Calculated properties

Crystal; Functional; Remark; Activation energy including any defect formation (along [1-10]) [eV]; Activation energy including any defect formation (along [33-2]) [eV]; Activation energy in the easiest direction minus the bulk's [eV]; Activation energy in the easiest direction minus the bulk's, plus the segregation energy [eV]
boundary diffusion of Zn in fcc Rh along the Σ11 (113)[1-10] symmetric tilt boundary; RPBE; the same calculation in r2SCAN missed its lab check; 2.14; 2.91; -1.10; -1.22